DFT results

atomic silicon on the Ni-terminated (100) surface of δ-Ni2Si (lattice axes b < a < c), precovered with 3.8 SiCl per nm², slab cell with a surface area of 1.05 nm² by optB88-vdW//rev-vdW-DF2 (remark: the same calculation in rev-vdW-DF2 missed its lab check on clean surfaces) => ΔE_form (ref. SiH4(g) and H2(g)) -0.58 eV
SiCl2SiCl3 adsorbate on the Si-terminated (011) surface of IrSi (axis setting b < a < c) precovered with 10.2 P atoms per nm², slab cell with a surface area of 1.57 nm² by r2SCAN+rVV10//rev-vdW-DF2 (remark: the same calculation in rev-vdW-DF2 missed its lab check on clean surfaces; the surface itself rearranges; an adsorbed state may be short-lived) => ΔE_form with HCl, SiH4 and H2 gases as the energy reference -4.89 eV, change in adsorption energy relative to the clean surface (positive = weaker binding) 1.27 eV
interstitial molecular N2 in amorphous In-Ga-Zn-O with In:Ga:Zn of 1:1:4, adjacent to a void, where the 0 charge state is an intact N2 molecule with one N coordinated to no cation and the other to Zn at 2.46 Å, EF at the conduction band edge, with respect to gaseous N2 by HSE06 (relaxed in HSE06) (remark: a learned potential made the glass; not checked against measurements; without dispersion; one site in one model; includes a lasting rearrangement of the glass) => formation energy of the defect in the 0 charge state 1.50 eV
CH3O adsorbed on Ru(0001) precovered with 1.9 (Cp) per nm², 1.59 nm² cell by optB88-vdW//rev-vdW-DF2 (remark: the same calculation in rev-vdW-DF2 missed its lab check on clean surfaces) => ΔE_form with CH4, H2O and H2 gases as the energy reference 0.38 eV
Mo(CH3NCH2)(N(CH3)2)3 adsorbed on Mo/Si-terminated tetragonal MoSi2(110) by r2SCAN+rVV10//rev-vdW-DF2 (remark: the same calculation in rev-vdW-DF2 missed its lab check) => formation energy referenced to solid Mo and gas-phase CH4, NH3 and H2 6.23 eV
SiH3SiH2 adsorbed on Rh(111) precovered with 1.3 hfac per nm², 1.57 nm² cell, hfac: hexafluoroacetylacetonate by rev-vdW-DF2 (remark: this method missed its lab check on clean surfaces) => ΔE_form (ref. SiH4(g) and H2(g)) -2.64 eV
Al(dmap) adsorbed on Al-terminated NiAl(100), dmap: 1-dimethylamino-2-propoxide by optB88-vdW//rev-vdW-DF2 (remark: the same calculation in rev-vdW-DF2 missed its lab check) => formation energy w.r.t. Al(s) + CH4(g) + H2O(g) + NH3(g) + H2(g) 1.37 eV
atomic H adsorbed on Si-terminated NbSi2(10-12) precovered with 13.7 O per nm², 1.53 nm² cell by RPBE//rev-vdW-DF2 (remark: the same calculation in rev-vdW-DF2 missed its lab check on clean surfaces; the surface itself rearranges; the layer rearranges into a lower form than its reference; may include a further rebuilding of the surface) => ΔEf (vs. H2(g)) -0.28 eV, change in adsorption energy relative to the clean surface (positive = weaker binding) 0.03 eV
AlH(CH3) on Al3Ta(110) with Al termination and an I precoverage of 5.7 per nm², slab cell with a surface area of 1.4 nm² by rev-vdW-DF2 (remark: this method missed its lab check on clean surfaces; the layer rearranges into a higher form than its reference, and a lower one may exist; an adsorbed state may be short-lived) => formation energy from bulk Al and gaseous CH4 -0.21 eV, change in adsorption energy relative to the clean surface (positive = weaker binding) -0.25 eV
O vacancy near the HfO2/Ga-terminated GaAs(001) interface, 2.3 Å into the amorphous HfO2 from interface 2, the lower cation-terminated (001) face of GaAs against HfO2, at a site bonded to 3 Hf, Fermi level at the VBM of GaAs, against O2 molecules by r²SCAN (remark: one site in one model; the defect moves or rebonds away from this site; a charge may be bound only by the small cell; not checked against measurements) => formation energy, charge state +1 5.92 eV
extra F atom at an interstitial site near the amorphous HfO2/amorphous InGaZn4O7 interface, 0.4 Å into a-InGaZn4O7 from interface 2, 2 Hf neighbours at q = +1, 1 Hf neighbours at q = -1, EF = E_VBM(a-InGaZn4O7), vs. F2 molecules by r²SCAN (remark: one site in one model; includes a wider rearrangement of the stack; the defect moves or rebonds away from this site; not checked against measurements) => formation energy, charge state +1 -2.42 eV
SiHCl2 adsorbed on Si-terminated PtSi(011) (axes b < a < c) precovered with 4.4 PF3 per nm², slab cell with a surface area of 1.58 nm² by RPBE//rev-vdW-DF2 (remark: the same calculation in rev-vdW-DF2 missed its lab check on clean surfaces; the surface itself rearranges; the layer rearranges into a higher form than its reference, and a lower one may exist; an adsorbed state may be short-lived; the layer has a lower arrangement that the search missed; the search may have missed a lower arrangement of the layer) => ΔE_form with HCl, SiH4 and H2 gases as the energy reference -0.59 eV, change in adsorption energy relative to the clean surface (positive = weaker binding) 1.33 eV